Computed values

HSE06 + SOC run on La₂SnO₂S₃ (No. 62), electrons finished: Seebeck coefficient α for a doping density of 1e+18/cm³ at 900 K = -602 μV K⁻¹, Seebeck coefficient α for a doping density of 1e+19/cm³ at 900 K = -406 μV K⁻¹, Seebeck coefficient α for a doping density of 1e+20/cm³ at 900 K = -226 μV K⁻¹, Seebeck coefficient α for a doping density of 1e+21/cm³ at 900 K = -124 μV K⁻¹
HSE06 + SOC run on half-Heusler TiRhSb, holes finished: Seebeck coefficient α for a doping density of 1e+18/cm³ at 900 K = 756 μV K⁻¹, Seebeck coefficient α for a doping density of 1e+19/cm³ at 900 K = 565 μV K⁻¹, Seebeck coefficient α for a doping density of 1e+20/cm³ at 900 K = 368 μV K⁻¹, Seebeck coefficient α for a doping density of 1e+21/cm³ at 900 K = 188 μV K⁻¹